Relaxed structures from a DFT study of the gas-phase oxidative addition Rh(CH2CHCH2)(CO) + SiH2Cl2 → Rh(CH2CHCH2)(SiH2Cl)Cl(CO)

They can include metastable forms and fragments. Learned potentials proposed many of the starting structures.

The reactants' complex (4 C, 2 Cl, 7 H, 1 O, 1 Rh and 1 Si atoms, singlet), relaxed in ωB97X-D3(BJ):
16
pbc="F F F"
Rh -0.342 0.22 0.458
C 0.842 -1.391 1.389
H 1.82 -0.974 1.115
H 0.727 -1.699 2.431
C 0.026 -1.954 0.39
H -0.824 -2.575 0.699
C 0.024 -1.415 -0.917
H 0.968 -1.074 -1.36
H -0.737 -1.742 -1.629
C -0.41 1.536 1.832
O -0.454 2.356 2.62
Cl -0.9 1.2 -3.102
Si -0.25 1.729 -1.222
H -1.599 0.807 -0.325
H -0.708 3.116 -1.012
Cl 1.818 1.861 -1.367
